{"formula": "Ba2Ag4Sn2SeS5Te2", "sg": "P1, no. 1", "xc": "DFT (PBEsol)", "hole mass (harmonic mean over directions) [m_e]": 0.478, "energy of mixing from BaAg2SnSe3Te and BaAg2SnS3Te in the P1 structure [meV/atom]": 1.918}
{"formula": "Y2C electride", "case": "(10-11) surface plane, 6.1 Å film", "xc": "PET-OMAD-S (machine-learned potential)", "surface energy [J/m²]": 0.9}
{"formula": "Ta3Ni4", "sg": "I4/mmm, no. 139", "xc": "r2SCAN meta-GGA", "volume [Å³ per atom]": 14}
{"formula": "ZrTiN2", "sg": "P3m1, no. 156", "case": "carbon at the nitrogen position (site 2 of 6), 16.7% C", "xc": "DFT-LDA", "density of states within about 0.4 eV of the Fermi level [states/eV per atom]": 0.330}
{"formula": "Ti8Nb2C7N", "sg": "Cc, no. 9", "case": "far pair", "xc": "r²SCAN-L", "density of states within about 0.4 eV of the Fermi level [states/eV per atom]": 0.386}
{"formula": "Sc3SiSe", "case": "(100) film, about 15 Å thick (on the ordered crystal's own axes), with Y for the outermost Sc", "xc": "MS0", "work function [eV]": 2.8}
{"formula": "mitrofanovite Pt3Te4", "case": "nitrogen at the tellurium position (site 2 of 2), 1 in 16", "xc": "optB88-vdW", "density of states within about 0.4 eV of the Fermi level [states/eV per atom]": 0.393}
{"formula": "Ta2WMo2", "sg": "Fmm2, no. 42", "case": "neutral molybdenum monovacancy (8-fold site), 35-atom cell", "xc": "r²SCAN+SOC", "density of states within about 0.4 eV of the Fermi level [states/eV per atom]": 0.674}
{"formula": "Ba2Ir3O8", "sg": "C2/m", "case": "F substituting for O (site 2 of 3), 1 in 16", "xc": "DFT (PBEsol)", "remark": "doubtful: the average over energy may be far from the value at the Fermi level itself, and can even change the other way", "density of states within about 0.4 eV of the Fermi level [states/eV per atom]": 0.409}
{"formula": "MgYSc4Se8", "sg": "R3m, no. 160", "case": "sulfur at the selenium position (next to 1 Mg and 3 Sc), 1 in 16", "xc": "r²SCAN+SOC", "density of states within about 0.4 eV of the Fermi level [states/eV per atom]": 0.528}
{"formula": "Mn4FePtNi4", "case": "(110) slab, about 9 Å thick (on the ordered crystal's own axes), with Pd for the outermost Mn", "xc": "HSE06 hybrid DFT", "theoretical band gap [eV]": 0.0}
{"formula": "Hf2Se", "sg": "P63/mmc", "xc": "PET-OMat-S (machine-learned potential)", "volume [Å³ per atom]": 21}